Simulation summary

r²SCAN gives cubic YbPd₂ in No. 227 a volume of 18.1 Å^3/atom.
SevenNet-l3i5 (machine-learned potential) predicts that cubic BaCaRuBO₆ in No. 216 (remark: not the ground state) has a frequency of the lowest Γ-point optical mode (negative values denote imaginary frequencies) of -693.9 cm^-1.
GGA-PBEsol gives rhombohedral SrTiO₃ in No. 160 a crystal density of 5.144 g/cm³, a nearest-neighbor distance averaged over all atoms of 2.068 Å, an a-axis lattice constant of 5.511 Å, a c of 6.756 Å and a minimum Ti–neighbor distance d_min of 1.909 Å. When SrTiO3 (perovskite, Pm-3m) is measured, the density is 5.12 g/cm³ (from unit-cell volume).
GGA-PBEsol predicts that Ga2AlB2As5 in Cm (-0.5% biaxial strain in the (010) plane) has a volume of 18.7 Å^3/atom.
PET-MAD-S 1.6 (machine-learned potential) predicts that hexagonal SrAgIn in No. 189 has a formation energy from the elements of -0.44 eV per atom.
SCAN predicts that trigonal TaNbVN₃ in No. 156 (+1.5% biaxial strain in the (0001) plane, other dimensions held) has an electronic DOS in a window of about ±0.2 eV centered on the Fermi energy of 0.099 states/eV per atom.
DFT-LDA predicts that B2 WMo (+1% biaxial strain in the (001) plane) has a volume of 15.4 Å^3/atom.
rVV10 gives triclinic C₄H₁₂Sb₁₀S₈ in No. 2 (at 2 GPa) a volume of 18.7 Å^3/atom.
DFT-LDA predicts that hexagonal Hf₂ZrCr₃N₆ in No. 189 has a volume of 9.6 Å^3/atom.
GGA-PBEsol predicts that tetragonal V₅Ru in No. 123 has a formation energy from the elements of -0.20 eV per atom.
HSE predicts that RePtS3Se in P3m1 (on the lattice of TaPtS3Se) has a net magnetic moment μ of 0.16 μ_B/atom.
HSE06+D3 gives monoclinic Bi₂Se₃ in No. 12 (at 1 GPa) a calculated lowest direct band-gap energy E_dir of 0.862 eV. As measured, Bi2Se3 (rhombohedral, R-3m) at ambient pressure has a band gap of 0.3 eV (single crystal).
MACE-MPA-0 (machine-learned potential) gives orthorhombic Zr₂NiRu in No. 26 an incompressibility of 124 GPa.
DFT-LDA predicts that cubic VCu₃ in No. 221 has a volume of 11.9 Å^3/atom.
r²SCAN gives MgHgGe2P4 in I-4 an incompressibility of 74 GPa.
HSE predicts that rhombohedral SrCuF₆ in No. 166 has a net magnetic moment μ of 0.12 μ_B/atom.
GGA-PBEsol predicts that orthorhombic Mg₃PbH₂ in No. 63 has an incompressibility of 47 GPa.
PET-OMat-S (machine-learned potential) predicts that hexagonal BaAuSn in No. 194 has an incompressibility of 39 GPa.
PET-OMat-S (machine-learned potential) gives rhombohedral MgZnPbVO₆ in No. 146 a C44 of 36.54 GPa, a Poisson's ratio νH in the Hill approximation of 0.284, a longitudinal sound velocity vl (polycrystalline) of 4.955 km s⁻¹, a transverse acoustic velocity vT in polycrystalline form of 2.721 km s⁻¹ and a Debye temperature from elastic constants of 392.3 K.
r2SCAN-L gives hexagonal Nb₃Cr in No. 194 an electronic DOS in a window of about ±0.4 eV centered on the Fermi energy of 0.887 states/eV per atom and a total energy with respect to the C2/m structure of 69.28 meV/atom.
SevenNet-l3i5 (machine-learned potential) gives rhombohedral Ca₂LaTaO₆ in No. 148 a C44 of 55.09 GPa, a Poisson's ratio νH in the Hill approximation of 0.291, a longitudinal sound velocity vl (polycrystalline) of 5.945 km s⁻¹, a transverse acoustic velocity vT in polycrystalline form of 3.228 km s⁻¹ and a Debye temperature from elastic constants of 436.8 K.
GGA-PBEsol predicts that D024 TiPt3 in P63/mmc (-1% biaxial strain in the (0001) plane) has an E_strained − E_unstrained of 5.050 meV/atom and an average in-plane stress (σxx + σyy)/2 (tensile > 0) of -5.182 GPa.
HSE12 gives Cs2SnCl2At2 in I4/mmm (at 1 GPa) a calculated lowest direct band-gap energy E_dir of 2.139 eV and a harmonic average of the effective mass of holes over crystal directions of 0.280 m0.
HISS predicts that orthorhombic FePt₂Pd in No. 47 has an electronic DOS in a window of about ±0.2 eV centered on the Fermi energy of 0.306 states/eV per atom, a spin polarization around the Fermi energy of -23.92 % and a maximum site-projected spin moment of 3.783 Bohr magnetons.